Simulation summary

compound; symmetry; case; theory; remark; result
Ga3PAsSb; P3m1; (11-20) surface, 6.2 Å film; GGA-PBEsol; -; computed electronic band gap 0.33 eV
tetragonal perovskite lead titanium oxide; -; nitrogen atom occupying an oxygen lattice site (1-fold site), N doping level: 16.7%; PBE+U; doubtful: the moment doesn't fit the electron count, so bands are partly filled on this k-mesh; "net spin magnetisation per cell 0.691 μ_B; highest spin moment of any atom 0.488 μ_B"